crystal; space group; case; method; remark; result
La2ScIr4Sb3; C222; Pd substituting for Ir (site 1 of 3), 1 in 12; PBEsol; -; substitutional energy -0.5 eV
Sc2TeSe; P63/mmc; (11-20) surface, 7.8 Å film; PBEsol; -; calculated Eg 0.0 eV
TiMo3Se4Te4; P3m1, no. 156; neutral molybdenum vacancy defect (site 2 of 3), 36 atoms per supercell; SOGGA; doubtful; M_tot per cell 0.000 μ_B
NbWS3Te; Pmm2, no. 25; -; HSE06; -; density of states within about 0.4 eV of the Fermi energy 0.270 states/eV per atom